rev-vdW-DF2 run on AlH(CH3) adsorbed on Al-terminated Al3Ti(110) precovered with 17.1 Al per nm², 1.4 nm² cell (remark: this method missed its lab check on clean surfaces) finished: formation energy from bulk Al and gaseous CH4 = 0.30 eV, coverage-induced change in adsorption energy from the clean surface (positive if weaker) = 0.48 eV
HISS run on interstitial-type O defect near the boundary of non-crystalline HfO2 on non-crystalline Al2O3, 0.9 Å into the amorphous Al2O3 from interface 2, bonded to 2 O at charge +2, bonded to 2 Al + 2 Hf at charge -2, Fermi level at the VBM of amorphous HfO2, against O2 molecules (remark: one site in one model; its depth differs with its charge; not checked against measurements) finished: formation energy for a defect charge of +2 = -1.35 eV, formation energy for a defect charge of +1 = 0.27 eV
DFT-HSE06 run on interstitially incorporated C close to where the SiO2 film meets the 4H-SiC(1-100) substrate, 0.6 Å into the amorphous SiO2 from interface 2, bonded to 1 O + 1 Si at charge +2, bonded to 3 Si at charge -2, Fermi level at the VBM of 4H-SiC, against graphite (remark: one site in one model; includes a wider rearrangement of the stack; its rebonding leaves an atom further out short of a bond; the defect moves or rebonds away from this site; not checked against measurements) finished: formation energy for a defect charge of -2 = 10.83 eV
RPBE//rev-vdW-DF2 run on CHC(O)CCHO_ads on iridium (100) (remark: the same calculation in rev-vdW-DF2 missed its lab check) finished: formation energy relative to CH4(g), H2O(g) and H2(g) = 5.89 eV